Computed values

crystal  space group  system  functional  remark  result
dissociation of adsorbed RuO$_3$ into adsorbed RuO$_2$ and O on CO-precovered Ru(0001) (7.9 CO per nm²)  -  in-plane cell area 1.02 nm²  r²SCAN+rVV10//rev-vdW-DF2  the same calculation in rev-vdW-DF2 missed its lab check on clean surfaces' barriers; any barrier to entering the layer is left out  energy of the activated complex relative to the reactant in the gas phase -4.39 eV
FSG dielectric (SiOF) with [F] = 7 at.% (Si$_{36}$F$_8$O$_{68}$)  -  reaction Si-O + HF → Si-F + H-O of one molecule with one Si-O bond, at one 1.62 Å bond picked for a low transition state, with the attacked Si bonded to 1 F and 3 O, and the leaving O to 2 Si at an angle of 122° to the bond, at the transition state  r²SCAN+rVV10  the glass is a bond-switching model; the attacked bond doesn't fully break  imaginary wavenumber ν̃‡ with the spectator glass atoms fixed 546 cm⁻¹; d(Si–O) between the attacked and leaving atoms 1.74 Å; Si–F distance (attacked atom to the molecule's F) 1.94 Å; F–H distance (F from the molecule, H the transferred atom) 1.20 Å; O···H distance (leaving atom to transferred atom) 1.17 Å
bare (110) face of NiAl  -  surface Ni atom (bonded to 6 Al and 4 Ni, and to C of the adsorbate; 0.1 Å above the adsorbate-free surface's top heavy atom; one of 2 alike) beside intact adsorbed CoCp(CO)2, 1.08 nm⁻² coverage  RPBE ΔSCF on r²SCAN+rVV10 geometries  its lab check passed, but had no case like this  Ni 2p3/2 binding energy (referenced to the Fermi level, calibrated to one measured line) 853.28 eV; Ni 2p3/2 binding energy shift relative to the substrate peak 0.41 eV
SiH$_2$Br$_2$ adsorbed on the Mo (321) facet  -  -  r²SCAN+rVV10//rev-vdW-DF2  the same calculation in rev-vdW-DF2 missed its lab check; some starts fell apart, so it may be short-lived  adsorption energy E$_{ads}$ (negative = bound) -1.14 eV; formation energy relative to HBr(g), SiH$_4$(g) and H$_2$(g) -2.74 eV
HfO$_2$  No. 29  interstitial hydrogen, charge 0, spin 1/2, about C1 symmetry, nucleus: Hf with 7 O at 2.05 to 2.22 Å, 4.6 Å from the atom with the most spin  HSE06 hybrid DFT  hardly checked against measurements for such a metal; this charge is never the stable one; the electron may be partly the host's own; the orbital term is left out, and may be large; the isotropic part lacks core polarization  smallest-magnitude principal value of the ¹⁷⁷Hf hyperfine tensor 27.8 MHz; intermediate-magnitude principal value of the ¹⁷⁷Hf hyperfine tensor 29.1 MHz; principal component of A(¹⁷⁷Hf) with the largest absolute value 31.4 MHz
Ru_Se defect in a free-standing 2H-WSe$_2$ monolayer  -  -  HSE06 hybrid DFT  such values missed their lab check  (0/+) defect level above the top of the valence band 0.23 eV; donor ionization energy (0/+) 1.85 eV; vacuum-referenced (+1/0) charge transition level -5.25 eV; acceptor ionization energy (−/0) 1.85 eV; (−/0) defect level below the bottom of the conduction band 0.23 eV; vacuum-referenced (0/-1) charge transition level -3.62 eV
Al$_4$Sr$_{10}$Si$_6$O  No. 71  r2SCAN-relaxed structure, a < b < c  HSE06 hybrid DFT  -  areal ballistic conductance for transport normal to the (111) plane 0.115 ×10¹⁵ S/m²
gas-phase dissociative ionization e⁻ + InCl2(OMe) → InCl(OMe)⁺ + Cl + 2 e⁻  -  -  CCSD(T)//ωB97X-D3(BJ)  not checked against measurements  thermodynamic threshold energy at 0 K 11.49 eV
wurtzite-structure GaN with an overall cation-site Sc fraction of 25% and the dopants filling adjacent cation layers along c in turn  -  Ga$_{36}$Sc$_{12}$N$_{48}$ supercell, zero stress  DFT-LDA  not checked against measurements  longitudinal sound velocity v$_{33}$^D 7.77 km s⁻¹
elementary step CHC* + * → CH* + C* on Pt(111)  -  -  harmonic transition-state theory on RPBE//rev-vdW-DF2  -  log10(k$_f$/s⁻¹) at 200 °C 3.9; log10(k$_f$/s⁻¹) at 300 °C 5.3; log10(k$_f$/s⁻¹) at 400 °C 6.4; log10 of the backward rate constant in site⁻¹ s⁻¹ at 300 °C and unit coverages -1.5
surface reaction *HCl → *Cl + *H on the Rh(111) surface already carrying 7.0 chlorine atoms per nm²  -  in-plane cell area 1.01 nm²  r²SCAN+rVV10//rev-vdW-DF2  not checked against measurements; the slab's lower magnetic state isn't used  ΔE of reaction with adsorbates at infinite separation -0.44 eV
the reaction BH2* → BH* + H* on Ir(211)  -  -  harmonic transition-state theory on r²SCAN+rVV10//rev-vdW-DF2  the same calculation in rev-vdW-DF2 missed its lab check on barriers  log10(k$_f$/s⁻¹) at 200 °C 13.0; log10(k$_f$/s⁻¹) at 300 °C 13.1; log10(k$_f$/s⁻¹) at 400 °C 13.1; log10 of the backward rate constant in site⁻¹ s⁻¹ at 300 °C and unit coverages 4.8